DFT results

r²SCAN predicts that MgRhSn (P-62m) has an electrons per atom (filled shells, Rh 4d) of 8.7, a band centre from the Fermi level (filled shells, Rh 4d) of -2.32 eV, an electrons per atom (filled shells, Sn 5s) of 1.5, a band centre from the Fermi level (filled shells, Sn 5s) of -7.81 eV, an electrons per atom (filled shells, Sn 5p) of 3.0 and a band centre from the Fermi level (filled shells, Sn 5p) of -3.41 eV.